First-principles data

baddeleyite-type titanium dioxide, sodium-on-titanium substitution, 1 in every 8 substituted | r2SCAN | substitution energy E_sub 10.3 eV
calcium orthostannate (Ca₂SnO₄) (Pbam, No. 55), silicon-on-tin substitution, 1 in every 4 substituted | HSE06 | substitution energy E_sub -2.0 eV
Ti₃Cu₄Al (Pmm2, No. 25), zinc-on-aluminum substitution, 1 in every 4 substituted | PBEsol | substitution energy E_sub 0.7 eV
ZrSiC2 (P3m1), Ta substituting for Zr, 1 in 9 | r2SCAN (remark: doubtful) | substitution energy E_sub 0.6 eV
Bi₂Si₃O₉ (P6₃/m, No. 176), sulfur-on-oxygen substitution (next to 2 Si), 1 in every 18 substituted | MACE-MPA-0 (machine-learned potential) | substitution energy E_sub 3.9 eV
Mo₄Cr₃ (Cmmm, No. 65), tungsten-on-molybdenum substitution (14-fold site), 1 in every 16 substituted | OFR2 (remark: doubtful: it includes the strain energy of another functional's geometry) | substitution energy E_sub 0.0 eV
LaAl₂Ge₂ (P-3m1, No. 164), zinc-on-aluminum substitution, 1 in every 12 substituted | r2SCAN | substitution energy E_sub -0.1 eV
zinc-blende ZnS (F-43m), Bi substituting for S, 1 in 16 | SCAN (remark: doubtful: it includes the strain energy of another functional's geometry) | substitution energy E_sub 4.2 eV